Crystal, Case, Method, Remark, Shortest bond length O-Hf [Å], Longest bond length O-Hf [Å], Bond length O-Si (to the adsorbate) [Å]
bare m-HfO₂(001) surface, "surface O atom (bonded to 2 Hf, and to Si of the adsorbate; 0.1 Å above the adsorbate-free surface's top heavy atom) beside reacted SiF4 (split into F3Si (on Hf and O) and F (on Hf)), surface coverage 0.95 nm⁻²", r2SCAN+rVV10, "the surface is metastable, as it has a lower form; other products may be lower", 2.11, 2.35, 1.59